Simulation summary

Within DFT (r2SCAN), Pt8In2Sb (P4/mmm, No. 123) is found to have an electron occupation of the 5d subshell per platinum atom of 9.0, a platinum 5d band centre (filled states only, Fermi level at zero) of -3.12 eV, an electron occupation of the 5s subshell per indium atom of 1.1, an indium 5s band centre (filled states only, Fermi level at zero) of -6.56 eV, an electron occupation of the 5p subshell per indium atom of 2.1 and an indium 5p band centre (filled states only, Fermi level at zero) of -4.69 eV.